First-principles data

| Compound | Space group | Case | Functional | Remark | Result |
|---|---|---|---|---|---|
| Sc4PdNi2Ag | R-3m | neutral V_Ni, simulation box of 32 atoms | r2SCAN+rVV10 | - | density of states within about 0.4 eV of the Fermi level 0.691 states/eV per atom |
| Fe2Al(001) surface | I41/amd | 5.6 Å slab | DFT (r2SCAN) | - | surface energy 1.79 J/m² |
| InGa3Al2N6 | Pmm2 | C_N (site 2 of 4), sublattice concentration 1/12 | PBEsol0 | doubtful: the moment doesn't fit the electron count, so bands are partly filled on this k-mesh | computed widest gap near the Fermi level 1.976 eV; computed gap between filled and empty levels 0.000 eV; net spin moment of the cell 0.778 μB; largest spin moment on one atom 0.311 μB |
| PbS(11-20) surface | P63/mmc | 8.1 Å slab | MACE-MPA-0 (machine-learned potential) | - | surface energy 0.26 J/m² |
| SrNbNO2 | P4mm | Si substituting for N, 1 in 8 | MACE-MPA-0 (machine-learned potential) | - | substitution energy 4.52 eV |
| Ca6MoO8 | I4/mmm | In_Ca, sublattice concentration 1/12 | DFT (r2SCAN) | doubtful: it includes the strain energy of another functional's geometry | substitution energy 4.26 eV |
| In2Al5P3As4 | P1 | neutral P vacancy (next to 1 Al and 3 In), 42-atom cell | hybrid DFT (HSE06) | - | computed widest gap near the Fermi level 0.755 eV; computed gap between filled and empty levels 0.000 eV |
| Pd3In7 | Im-3m | Na substituting for In (7-fold site), 1 in 28 | DFT (r2SCAN) | doubtful | density of states within about 0.4 eV of the Fermi level 0.254 states/eV per atom |
| BaSrGa2Al2 | P4mm | Ge_Ga (site 1 of 2), sublattice concentration 1/8 | r2SCAN+D3(BJ) | doubtful: it includes the strain energy of another functional's geometry | substitution energy -0.05 eV |
| CaY3 | P-6m2 | Zr substituting for Y (next to 12 Y), 1 in 27 | r2SCAN+D3(BJ)-ATM | doubtful: it includes the strain energy of another functional's geometry | substitution energy 0.29 eV |
| Li3Tl2Br5(010) surface | C2/m | 6.3 Å slab | HISS | - | computed band gap 4.43 eV |
| Pd2AuSi4(10-11) surface | R-3m | 10.0 Å slab | DFT-PBEsol | - | surface energy 0.98 J/m² |